Calculated properties

Q: What does rev-vdW-DF2 give for the band of the O-H stretch of hydrogen-bonded OH bonded to Si (the lower in wavenumber of 2 such; one mode per cell) at the reacting site before the step Ta-O-H* + HfCl4 → Ta-O-HfCl3* + HCl (earlier: TaCl5 binds at O-H and loses Cl as HCl, then H2O replaces the grafted group's Cl with OH, releasing HCl (four times)) on α-cristobalite SiO₂(101) surface with 4.9 single silanol groups per nm² (in-plane cell area of 1.6 nm²)?
A: The mean length of the stretching bonds is 1.010 Å.

Task: estimate the HSE result for the v_O-Y_Hf complex in ferroelectric orthorhombic hafnium dioxide (charge 0, spin 1/2, on the O site with 3 Hf at a mean 2.10 Å, about C1 symmetry, nucleus: Hf with 6 O at 2.02 to 2.22 Å, 3.57 Å from the atom with the most spin) (remark: the electron may be partly the host's own).
Answer: net spin on the atom (in its Voronoi cell) 0.165 electrons, net s spin on the atom (in its PAW sphere) 0.002 electrons, net p spin on the atom (in its PAW sphere) 0.005 electrons and net d spin on the atom (in its PAW sphere) 0.058 electrons